Calculated properties

PET-OMat-S (machine-learned potential) predicts that trigonal magnesium cobalt oxide (MgCo2O3) [#156] (remark: without LO-TO splitting) has a highest phonon wavenumber at q = 0 (without LO–TO splitting) of 576 cm^-1. GGA-PBE predicts that tetragonal Tl2SbBi [#123] (+2% uniaxial strain along [001]) has a theoretical bandgap of 0.00 eV. MACE-MPA-0 (machine-learned potential) gives tetragonal TaSbSe5 [#107] (remark: without LO-TO splitting) a highest phonon wavenumber at q = 0 (without LO–TO splitting) of 253 cm^-1. GGA-PBEsol predicts that trigonal cesium silver oxide (CsAg3O2) [#164] (+0.8% biaxial strain in the (0001) plane) has an energy relative to the unstrained structure of 0.376 meV per atom and an average in-plane stress (tensile positive) of 0.381 GPa. GFN1-xTB (tight binding) predicts that WMoSe4 [P-3m1] (at 1.5 GPa) has an electron effective mass m* of 0.94 m_e. HSE06@PBE gives Ge2SbInTe5 [P3m1] a theoretical direct gap E_g,dir of 0.772 eV. SevenNet-l3i5 (machine-learned potential) gives orthorhombic Fe-Pt-Pd-Ni compound Fe2PtPd3Ni2 [#25] (+1.6% biaxial strain in the (001) plane, other dimensions held) an energy relative to the unstrained structure of 8.344 meV per atom and an average in-plane stress (tensile positive) of 6.028 GPa. GGA-PBE gives tetragonal Pb2ScSbO6 [#123] a bulk modulus K of 141 GPa.